Ga₄Mg₇PbAg₄Se₁₆ [#81], anion: Se; HSEsol; energy of hydrolysis to H2Se: -0.22 eV per H₂O
Al₂CuLiSe₄ [#82], anion: Se; r2SCAN+rVV10; energy of hydrolysis to H2Se: -1.08 eV per H₂O